Simulation summary

Within r2SCAN+rVV10 on rescaled r2SCAN geometries, He bound to the N vacancy in TiAlN₂ (I4₁/amd, tetragonal) (remark: not checked against measurements) is found to have a base-10 logarithm of the number of vacancies per host atom needed to bind half of the helium atoms at 100 °C of -20.6, a base-10 logarithm of the number of vacancies per host atom needed to bind half of the helium atoms at 400 °C of -11.6 and a base-10 logarithm of the number of vacancies per host atom needed to bind half of the helium atoms at 800 °C of -7.5.